DFT results

CoAgAl2 (Fm-3m); r2SCAN; E$_f$ -0.12 eV/atom
C$_5$H$_5$BrClN (Pca2$_1$, No. 29), P = 0.5 GPa; HSE06+D3(BJ); calculated minimum direct band gap 4.052 eV
TaTi$_3$V$_6$W$_2$ (R$\bar{3}$m, No. 166), ordered R$\bar{3}$m structure with 50% unlike-atom pairs; HSE06 (remark: doubtful: it includes the strain energy of another functional's geometry); E$_f$ 0.00 eV/atom
Ga$_4$AlBP$_4$Sb$_2$ (Cm, No. 8), fixed Ga$_4$AlBAs$_4$Sb$_2$ cell; HSE06; electron effective mass m* 0.11 m₀
CoZr4N5 (I4/m), spins alternating (001) planes; r2SCAN+rVV10; calculated E$_g$ 0.00 eV
Cs$_2$CuAuI$_6$ (I4/mmm, No. 139); PBEsol (remark: doubtful); direction-averaged optical dielectric constant 11.48; n$_{avg}$ (long-wavelength limit, mean over directions) 3.388
NbMo$_3$CN$_3$ (P3m1, No. 156), biaxially strained by +0.8% in the (0001) plane; PBEsol; electronic density of states near the Fermi level (within about 0.2 eV) 0.339 states/eV per atom; elastic strain energy 2.515 meV/atom; mean in-plane stress σ$_∥$ (positive = tensile) 5.381 GPa
Sc$_2$C$_3$N$_6$ (R$\bar{3}$c, No. 167); PBEsol; electron effective mass m* 1.41 m₀